Calculations on tris(methylcyclopentadienyl)yttrium adsorbed on a full inhibitor layer of butanethiol (bound by BuSH + OH* → C4H9S* + H2O; 3.3 per nm²), less one molecule per cell, on amorphous HfO2 with 6.7 OH per nm² (1.19 nm² cell, gas at 10 Pa) with transition-state theory on optB88-vdW//r²SCAN+rVV10 (remark: not checked against measurements; one patch of a glass that a learned potential made; with estimated vibrations) yield a lg θ_eq for molecular adsorption at 250 °C, with no reactions considered of -0.2.
With transition-state theory on optB88-vdW//r²SCAN+rVV10, we obtain for dimethylbis(methylcyclopentadienyl)hafnium adsorbed on TiN(111) + 1 ML O (next-layer N sites) + 1/3 ML H (on O) (1.62 nm² cell) (remark: not checked against measurements) an Arrhenius E_a for molecular desorption at 250 °C of 1.04 eV, a log10 of the first-order rate constant for molecular desorption in s⁻¹ at 150 °C of 5.1, a log10 of the first-order rate constant for molecular desorption in s⁻¹ at 250 °C of 7.5, a log10 of the first-order rate constant for molecular desorption in s⁻¹ at 350 °C of 9.1 and a log10 of the first-order rate constant for molecular desorption in s⁻¹ at 450 °C of 10.2.
With transition-state theory on optB88-vdW//r²SCAN+rVV10, we obtain for MoOCl4 adsorbed on bare Ru(10-10) (0.92 nm² cell) (remark: not checked against measurements; a bond of the adsorbed molecule is much longer than in the gas; its electronic state is in doubt; r2SCAN+rVV10's magnetism here may be an artefact) an Arrhenius E_a for molecular desorption at 250 °C of 5.63 eV, a log10 of the first-order rate constant for molecular desorption in s⁻¹ at 150 °C of -49.0, a log10 of the first-order rate constant for molecular desorption in s⁻¹ at 250 °C of -36.1, a log10 of the first-order rate constant for molecular desorption in s⁻¹ at 350 °C of -27.4 and a log10 of the first-order rate constant for molecular desorption in s⁻¹ at 450 °C of -21.2.